First-principles data

With r2SCAN + transition-state theory, we obtain for oxygen vacancy, low-density amorphous InGaZnO₄, 5.53 g/cc (sample #5, 168 atoms) (remark: a learned potential made the glass; not checked against measurements; corrected for the glass's own relaxation) a log10 of the defect's diffusivity in cm²/s (at 100 °C, Fermi level at the conduction band minimum, with trapping at charge 0) of -20.1, a log10 of the defect's diffusivity in cm²/s (at 200 °C, Fermi level at the conduction band minimum, with trapping at charge 0) of -16.2, a log10 of the defect's diffusivity in cm²/s (at 300 °C, Fermi level at the conduction band minimum, with trapping at charge 0) of -13.6 and a log10 of the defect's diffusivity in cm²/s (at 400 °C, Fermi level at the conduction band minimum, with trapping at charge 0) of -11.8.

With r2SCAN+rVV10, we obtain for SiMe3(NMe2) adsorbed on α-cristobalite SiO2(101) with 4.9 Si-CH3 per nm² (associative (non-dissociative) adsorption at 0.61 nm⁻²) (remark: not checked against measurements) an adsorption energy (negative if bound) of -0.44 eV.

Calculations on the reaction Hf(NEtMe)4 → Hf(NEtMe)3* + NEtMe* (Hf(NEtMe)4 = tetrakis(ethylmethylamido)hafnium) at a full inhibitor layer of 3-hexyne (bound by hexyne → C6H9* + ½ H2; 3.2 per nm²), less one molecule per cell, on clean (0001) surface of ruthenium (A = 1.57 nm² per cell) with r2SCAN+rVV10 (remark: not checked against measurements; a structure isn't fully relaxed; from a constrained structure, not a true saddle) yield a transition-state energy (relative to the separated reactants) of 1.46 eV, an activation barrier (from the adsorbed state) of 2.23 eV and a shift of the transition-state energy by the inhibitor (inhibited less uninhibited surface, each at its best site) of 4.55 eV.

Calculations on tetrakis(ethylmethylamido)hafnium adsorbed on a full inhibitor layer of bis(dimethylamino)dimethylsilane (bound by SiMe2(NMe2)2 + H* → SiC4H12N* + C2H7N; 1.7 per nm²), less one molecule per cell, on a-HfO₂ slab with 6.7 surface OH per nm² (A = 1.19 nm² per cell) with transition-state theory on rev-vdW-DF2//r2SCAN+rVV10 (remark: not checked against measurements; crowded by its periodic images; one patch of a glass that a learned potential made; with estimated vibrations) yield a Arrhenius activation energy of molecular desorption (250 °C) of 1.15 eV, a log10 of the rate constant of molecular desorption in s⁻¹ (150 °C) of 6.7, a log10 of the rate constant of molecular desorption in s⁻¹ (250 °C) of 9.4 and a log10 of the rate constant of molecular desorption in s⁻¹ (350 °C) of 11.1.

Calculations on the reaction Mo(PhEt)2 → C16H19Mo* + H* (by C-H scission; Mo(PhEt)2 = bis(ethylbenzene)molybdenum) at a full inhibitor layer of butylphosphonic acid (bound by BuPO3H2 → PC4H10O3* + ½ H2; 5.9 per nm²) on clean (110) surface of molybdenum (A = 1.54 nm² per cell) with r2SCAN+rVV10 (remark: not checked against measurements; from a constrained structure, not a true saddle; the inhibitors move aside, over an unknown barrier) yield a transition-state energy (relative to the separated reactants) of 10.49 eV, an activation barrier (from the adsorbed state) of 11.01 eV and a shift of the transition-state energy by the inhibitor (inhibited less uninhibited surface, each at its best site) of 14.02 eV.